Simulation summary

| Crystal | Space group | System | Functional | Remark | Result |
|---|---|---|---|---|---|
| bixbyite yttrium sesquioxide | - | pair made of an O self-interstitial and Hf substituting for Y, charge -1, C1 symmetry, local vibrational mode: the 2nd highest of 3 | RPBE at r2SCAN's lattice | its lab check passed, but had no case like this; may lie within the host's longitudinal optical band | mode frequency (harmonic) 628 cm⁻¹ |
| clean (0001) surface of ruthenium | - | loss peak (mostly the wag of CH2 bonded to C and three Ru) in the infrared difference spectrum (after less before, reacting groups only, field normal to the surface, 20 cm-1 line width) of the step Et* + H* → C2H6 (earlier: C2H6 dissociates at a bond to H), 1.0 nm² surface cell | r2SCAN+rVV10 | such values missed their lab check in r2SCAN+rVV10; the product may have lower forms | harmonic normal-mode frequency 1427 cm⁻¹ |
| zinc-blende AlAs | F-43m | vacancy of As next to interstitial H, charge 0, C2v symmetry, local vibrational mode: the 2nd highest of 7, a bend or wag of H across its bonds to Al and Al | r²SCAN | the cell may be too small; may depend on the cell's size and k-points | mode frequency (harmonic) 709 cm⁻¹; ω_harm (defect H → D) 507 cm⁻¹ |
| amorphous SiO2 surface model (OH coverage = 4.1 nm⁻²) | - | band of the Si-O stretch of OH bonded to Si (mixed with the motion of the slab's own bonds; 4 modes per cell) at the reacting site before the step O-H* + SiMe3(NC4H8) → O-SiMe2(NC4H8)* + CH4, 1.5 nm² surface cell | r2SCAN+rVV10 | such values missed their lab check in r2SCAN+rVV10; one small patch, and a learned potential made the glass | harmonic freq. (intensity-weighted avg.) 973 cm⁻¹; harmonic frequency with H replaced by D 960 cm⁻¹ |
| rhombohedral perovskite lanthanum aluminium oxide | - | pair made of Si substituting for Al and N substituting for O, charge +4, C1 symmetry, local vibrational mode: the 2nd highest of 5 found about its light atoms | HSE06 at r2SCAN's lattice | its lab check passed, but had no case like this | mode frequency (harmonic) 1035 cm⁻¹ |
| (0001)-oriented SiC (4H polytype) with one OH bonded to each uppermost silicon atom | - | band of the torsion of OH bonded to Si (mixed with the motion of the slab's own bonds; 3 modes per cell) at the reacting site before the step O-H* + HfCl4 → O-HfCl3* + HCl, 1.0 nm² surface cell | GGA-PBEsol | an idealized termination; less sure, as it couples to atoms that were held | harmonic freq. (intensity-weighted avg.) 630 cm⁻¹ |
| Ir(111) + 1/4 ML O (fcc hollows, 2×2) | - | band of the Ir-C stretch of CH2 bonded to C and Ir (one mode per cell) at the reacting site after the step Ru(EtCp)2 → C14H17Ru* + H* (Ru(EtCp)2 dissociates at a C-H bond of an ethyl's CH3), 1.0 nm² surface cell | GGA-PBEsol | such values missed their lab check in r2SCAN+rVV10; the product may have lower forms | harmonic normal-mode frequency 541 cm⁻¹ |
| hydroxylated wurtzite ZnO(0001), with 5.6 bridging OH per nm² | - | band of the O-H stretch of hydrogen-bonded OH bonded to Hf and Zn (one mode per cell) at the reacting site after the step O-H* + HfCl4 → O-HfCl3* + HCl, 1.1 nm² cell | rev-vdW-DF2 | such values missed their lab check in r2SCAN+rVV10; the slab has an unscreened polarization field; the product may have lower forms | harmonic normal-mode frequency 1843 cm⁻¹ |
| bare GaAs(110) | - | band of the antisymmetric C-H stretch of CH3 bonded to N (the lower in wavenumber of 2 such; 2 modes per cell) at the reacting site after the step SiMe3(NMe2) → SiMe3* + NMe2*, 1.4 nm² surface cell | r2SCAN+rVV10 | the product may have lower forms | harmonic freq. (intensity-weighted avg.) 2950 cm⁻¹; anharmonic wavenumber estimated from a Morse potential 2819 cm⁻¹; harmonic frequency with H replaced by D 2183 cm⁻¹ |
| amorphous InGaZnO4 surface model (OH coverage = 6.9 nm⁻²) | - | band of the bend of OH bonded to Ga and In (one mode per cell) at the reacting site before the step O-H* + TiCl4 → O-TiCl3* + HCl, 1.2 nm² surface cell | rev-vdW-DF2 | such values missed their lab check in r2SCAN+rVV10; one small patch, and a learned potential made the glass | harmonic normal-mode frequency 918 cm⁻¹ |
| sinoite (disilicon dinitride oxide) | - | pair made of a N antisite on the O site and B substituting for Si, charge +2, C1 symmetry, local vibrational mode: the highest of 2, shared by the defect's B and N | r²SCAN | its lab check passed, but had no case like this; the ground state's spin is unsure | mode frequency (harmonic) 1461 cm⁻¹; harmonic vibrational frequency with the defect's ¹⁴N replaced by ¹⁵N 1456 cm⁻¹; harmonic wavenumber ν̃ after ¹¹B → ¹⁰B isotope substitution of the defect boron atom 1501 cm⁻¹; ν̃_harm (¹⁴N → ¹⁵N at an N 1.38 Å from the defect B) 1450 cm⁻¹ |
| β-Si3N4(0001) with surface densities of 6.0 nm⁻² for NH2 and 6.0 nm⁻² for NH | - | band of the bend of CH bonded to two C and Hf (mixed with the C-C stretch of CH bonded to two C and Hf; the 2nd highest in wavenumber of 5 such; 3 modes per cell) at the reacting site after the step N-H* + Hf(MeCp)2Me(OMe) → N-Hf(MeCp)2(OMe)* + CH4, 1.5 nm² surface cell | rev-vdW-DF2 | such values missed their lab check in r2SCAN+rVV10; the product may have lower forms | harmonic freq. (intensity-weighted avg.) 1228 cm⁻¹ |